Computed values

[r²SCAN and HSE06] tetragonal Cu₂MnTiS₄ [I4̄2m] (remark: signs depend on the cell's orientation): piezoelectric tensor component e14 = -0.02 C/m², piezoelectric tensor component e36 = -0.22 C/m²
[r2SCAN] SrSnTeO6 [P312] (remark: signs depend on the cell's orientation): piezoelectric tensor component e14 = -0.04 C/m², piezoelectric tensor component e22 = 0.17 C/m²
[r²SCAN+rVV10 and r²SCAN] tetragonal tungsten oxytetrafluoride (WOF₄) [I4] (remark: signs depend on the cell's orientation): piezoelectric tensor component e14 = 0.02 C/m², piezoelectric tensor component e15 = -0.08 C/m², piezoelectric tensor component e31 = -0.09 C/m², piezoelectric tensor component e33 = 2.19 C/m²
[r2SCAN] cubic Y₃Bi₅O₁₂ [I4̄3m] (remark: signs depend on the cell's orientation): piezoelectric tensor component e14 = 0.23 C/m²
[r2SCAN] triclinic ordered CuIn₀.₅Al₀.₅Se₀.₅S₁.₅ [P1] (remark: signs depend on the cell's orientation): piezoelectric tensor component e11 = -0.01 C/m², piezoelectric tensor component e12 = 0.00 C/m², piezoelectric tensor component e13 = -0.03 C/m², piezoelectric tensor component e14 = 0.17 C/m², piezoelectric tensor component e15 = -0.01 C/m², piezoelectric tensor component e16 = -0.04 C/m²
[r2SCAN] orthorhombic Bi₂CrO₆ [Aea2] (remark: signs depend on the cell's orientation): piezoelectric tensor component e15 = -2.76 C/m², piezoelectric tensor component e24 = -0.10 C/m², piezoelectric tensor component e31 = -6.82 C/m², piezoelectric tensor component e32 = -3.99 C/m², piezoelectric tensor component e33 = -6.77 C/m²
[r²SCAN and HSE06] monoclinic CuP₃O₉ [Cc] (remark: signs depend on the cell's orientation): piezoelectric tensor component e31 = -0.07 C/m², piezoelectric tensor component e32 = -0.09 C/m², piezoelectric tensor component e33 = 0.02 C/m², piezoelectric tensor component e35 = 0.09 C/m²
[r²SCAN+U and PBEsol+U] inverse spinel nickel gallate [P4₁22] (remark: signs depend on the cell's orientation): piezoelectric tensor component e14 = 0.00 C/m²
[r2SCAN] kesterite Ag₂ZnSiSe₄ (remark: signs depend on the cell's orientation): piezoelectric tensor component e14 = 0.33 C/m², piezoelectric tensor component e15 = -0.02 C/m², piezoelectric tensor component e31 = -0.04 C/m², piezoelectric tensor component e36 = 0.06 C/m²
[r²SCAN+rVV10 and r²SCAN] ZnInAlSe4 [I-4] (remark: signs depend on the cell's orientation): piezoelectric tensor component e14 = -0.17 C/m², piezoelectric tensor component e15 = 0.07 C/m², piezoelectric tensor component e31 = 0.05 C/m², piezoelectric tensor component e36 = -0.23 C/m²
[r²SCAN and HSE06] monoclinic BaCrSeO₆ [C2] (remark: signs depend on the cell's orientation): piezoelectric tensor component e14 = 0.09 C/m², piezoelectric tensor component e16 = 0.58 C/m², piezoelectric tensor component e21 = 0.09 C/m², piezoelectric tensor component e22 = 0.31 C/m², piezoelectric tensor component e23 = 0.18 C/m², piezoelectric tensor component e25 = -0.05 C/m²
[r²SCAN+U and HSE06] orthorhombic iron oxyfluoride (FeOF) [Pmn2₁] (remark: signs depend on the cell's orientation): piezoelectric tensor component e15 = -0.66 C/m², piezoelectric tensor component e24 = 0.59 C/m², piezoelectric tensor component e31 = -0.69 C/m², piezoelectric tensor component e32 = 0.56 C/m², piezoelectric tensor component e33 = 0.70 C/m²
[r²SCAN+rVV10 and r²SCAN] orthorhombic LaInTe₂ [Amm2] (remark: signs depend on the cell's orientation): piezoelectric tensor component e15 = -1.03 C/m², piezoelectric tensor component e24 = -0.36 C/m², piezoelectric tensor component e31 = -0.16 C/m², piezoelectric tensor component e32 = -0.06 C/m², piezoelectric tensor component e33 = 0.63 C/m²
[r2SCAN] monoclinic Sr₆Y₂Al₄O₁₅ [C2] (remark: signs depend on the cell's orientation): piezoelectric tensor component e14 = -0.16 C/m², piezoelectric tensor component e16 = 0.35 C/m², piezoelectric tensor component e21 = 0.33 C/m², piezoelectric tensor component e22 = 0.39 C/m², piezoelectric tensor component e23 = -0.09 C/m², piezoelectric tensor component e25 = 0.11 C/m²
[r2SCAN] tetragonal AgCu₂PS₄ [I4̄2m] (remark: signs depend on the cell's orientation): piezoelectric tensor component e14 = -0.36 C/m², piezoelectric tensor component e36 = -0.14 C/m²
[r²SCAN+rVV10 and r²SCAN] orthorhombic Ca₂MgSbAs [Cmc2₁] (remark: signs depend on the cell's orientation): piezoelectric tensor component e15 = 0.09 C/m², piezoelectric tensor component e24 = -0.27 C/m², piezoelectric tensor component e31 = 0.23 C/m², piezoelectric tensor component e32 = -0.39 C/m², piezoelectric tensor component e33 = 0.10 C/m²
[r2SCAN] orthorhombic PrBS₃ [Pna2₁] (remark: signs depend on the cell's orientation): piezoelectric tensor component e15 = -0.35 C/m², piezoelectric tensor component e24 = -0.08 C/m², piezoelectric tensor component e31 = -0.21 C/m², piezoelectric tensor component e32 = -0.16 C/m², piezoelectric tensor component e33 = 0.05 C/m²
[r²SCAN+rVV10 and r²SCAN] tetragonal ordered CdSe₀.₅S₀.₅ [P4̄m2] (remark: signs depend on the cell's orientation): piezoelectric tensor component e15 = 0.27 C/m², piezoelectric tensor component e31 = 0.28 C/m²
[r²SCAN+U and HSE06] triclinic vanadium oxydifluoride (VOF₂) [P1] (remark: signs depend on the cell's orientation): piezoelectric tensor component e11 = 0.36 C/m², piezoelectric tensor component e12 = 0.01 C/m², piezoelectric tensor component e13 = 0.15 C/m², piezoelectric tensor component e14 = 0.12 C/m², piezoelectric tensor component e15 = -0.07 C/m², piezoelectric tensor component e16 = -0.06 C/m²
[r2SCAN] Cu4TiSe4 [I-42m] (remark: signs depend on the cell's orientation): piezoelectric tensor component e14 = 0.14 C/m², piezoelectric tensor component e36 = 0.02 C/m²
[r2SCAN] Cu3TaTeS3 [R3m] (remark: signs depend on the cell's orientation): piezoelectric tensor component e15 = -0.06 C/m², piezoelectric tensor component e22 = -0.11 C/m², piezoelectric tensor component e31 = -0.12 C/m², piezoelectric tensor component e33 = -0.01 C/m²
[PBEsol+U] monoclinic MgMnTi(PO₄)₃ [Cc] (remark: signs depend on the cell's orientation): piezoelectric tensor component e11 = -0.17 C/m², piezoelectric tensor component e12 = -0.17 C/m², piezoelectric tensor component e13 = -0.07 C/m², piezoelectric tensor component e15 = 0.16 C/m², piezoelectric tensor component e24 = 0.13 C/m², piezoelectric tensor component e26 = -0.15 C/m²
[r2SCAN] Cu2ZnSiSe3S [Cm] (remark: signs depend on the cell's orientation): piezoelectric tensor component e11 = -0.01 C/m², piezoelectric tensor component e12 = 0.03 C/m², piezoelectric tensor component e13 = 0.02 C/m², piezoelectric tensor component e15 = -0.02 C/m², piezoelectric tensor component e24 = 0.05 C/m², piezoelectric tensor component e26 = 0.01 C/m²
[r2SCAN] orthorhombic ordered Ga₀.₂Al₀.₈P [Imm2] (remark: signs depend on the cell's orientation): piezoelectric tensor component e15 = -0.02 C/m², piezoelectric tensor component e24 = 0.02 C/m², piezoelectric tensor component e31 = -0.02 C/m², piezoelectric tensor component e32 = 0.02 C/m², piezoelectric tensor component e33 = 0.00 C/m²